According to r²SCAN on HSE06 geometries, the oxygen–chlorine complex (O_i–Cl_O) in sapphire (alumina) (charge 0, spin 1/2, about C1 symmetry, nucleus: Al with 7 O at 1.87 to 2.18 Å, 1.95 Å from the atom with the most spin) (remark: this charge is never the stable one; the isotropic part lacks core polarization) has a ²⁷Al Fermi contact coupling A_iso of -26.1 MHz and a ²⁷Al anisotropic hyperfine constant b (A∥ = a + 2b) of -0.81 MHz.
At the r²SCAN on HSE06 geometries level, a zinc-for-aluminum substitution (Zn_Al) in w-aluminum nitride (charge 0, spin 1/2, about C3v symmetry, nucleus: Al with 4 N at 1.89 to 1.90 Å, 4.91 Å from the atom with the most spin, mean of 3 alike) (remark: the isotropic part lacks core polarization) shows a ²⁷Al Fermi contact coupling A_iso of 0.90 MHz and a ²⁷Al anisotropic hyperfine constant b (A∥ = a + 2b) of 1.16 MHz.
According to r²SCAN on HSE06 geometries, the boron–aluminum complex (B_Si–Al_Si) in hafnon (hafnium silicate) (charge -1, spin 1/2, about Cs symmetry, nucleus: Al with 4 O at 1.72 to 1.73 Å, part of the defect, 3.2 Å from the atom with the most spin) (remark: the isotropic part lacks core polarization) has a ²⁷Al Fermi contact coupling A_iso of -2.40 MHz and a ²⁷Al anisotropic hyperfine constant b (A∥ = a + 2b) of 0.41 MHz.